DFT results

compound & symmetry & case & method & remark & change in the rigid work of separation per Fe atom (from the pure crystal's) [eV] & peak traction (in rigid separation, estimated at r2SCAN's peak opening) [GPa] & relative change in the peak traction (from the pure crystal's, estimated at r2SCAN's peak opening) [%] \\
\hline
Si & Fd-3m & cleavage through a sheet of interstitial Fe in the (111) plane, 1.95 Fe per nm² or 1 per 4 primitive cells of the plane, neutral cell, cut between atomic planes 2.36 Å apart & PBEsol on rescaled r²SCAN geometries & not checked against measurements & -0.53 & 19.8 & -7.5 \\